DFT results

According to r2SCAN meta-GGA, TaW3 in Cmmm, No. 65 has a mean Bader charge (Ta) of 0.48 e and a mean Bader charge (W) of -0.16 e.
At the r2SCAN meta-GGA level, YAgAl in Pnma shows a mean Bader charge (Y) of 1.65 e, a mean Bader charge (Ag) of -1.92 e and a mean Bader charge (Al) of 0.27 e.